First-principles data

the reaction CH3C(CH2)(CH3)N* → CH3C(CH2)CH3* + N* on Mo(110) precovered with 23.2 B per nm², 1.12 nm² cell by rev-vdW-DF2 (remark: this method missed its lab check on clean surfaces' barriers) => activation barrier from the adsorbed reactant 1.11 eV, reverse activation barrier from the separately adsorbed products 1.39 eV, energy of the transition state less that on the clean surface, both relative to the gas 0.85 eV
reaction Ir(hfac)(CO)2* → Ir(hfac)(CO)* + CO* on Ir(100), hfac: hexafluoroacetylacetonate by RPBE//rev-vdW-DF2 (remark: the barrier may be too low, as DFT didn't follow the whole path; it probably has a faster way to split) => activation barrier from the adsorbed reactant 0.12 eV, energy of the transition state relative to the gas-phase reactant -0.84 eV
reaction Rh(MeCp)* → Rh(cyclo[C(CH2)CHCHCHCH])* + H* on Rh(211) precovered with 5.6 O per nm², surface cell area 1.07 nm² by r²SCAN+rVV10//rev-vdW-DF2 (remark: the same calculation in rev-vdW-DF2 missed its lab check on clean surfaces' barriers; the search may have missed a lower arrangement of the layer; the slab's lower magnetic state isn't used) => activation barrier from the adsorbed reactant 0.80 eV, reverse activation barrier from the separately adsorbed products 1.03 eV
SiH₃CH₃* dissociation to CH₃* and SiH₃* on the Si-terminated TaSi₂(10-12) surface at a precoverage of 17.7 Ta nm⁻², surface cell area 1.53 nm² by optB88-vdW//rev-vdW-DF2 (remark: the same calculation in rev-vdW-DF2 missed its lab check on clean surfaces' barriers; it may split as it lands; the layer has a lower arrangement that the search missed; the barrier may be too high, as the path starts above the reactants' lowest state) => activation barrier from the adsorbed reactant 0.74 eV